rVV10 gives dry ice (carbon dioxide) (pressure: 2 GPa) a computed band gap of 6.67 eV.